Computed values

α-cristobalite SiO2(101) with 4.9 single silanols per nm², etch step (*CH2)2(*O)SiF + H(g) → (*CH2)(*O)SiF• + *CH3 (H• breaking the Si-C back bond, from the C side; CH2 in place of two of the site's O neighbours), 1.63 nm² cell by HSE06-D3(BJ)//r2SCAN+rVV10 (remark: not checked against measurements; the product probably lies well above its usual form) => ΔE from the separated reactants to the product -0.13 eV
the reaction CH2CNC* → CHCNC* + H* on Ru(10-15) by optB88-vdW//rev-vdW-DF2 (remark: not checked against measurements) => reaction energy for separately adsorbed reactants and products 0.05 eV
the reaction MoO2F2* + SiH3* → MoO2F* + SiH3F* on Mo(110) by optB88-vdW//rev-vdW-DF2 (remark: this method puts whole depositions too far uphill) => reaction energy for separately adsorbed reactants and products -0.40 eV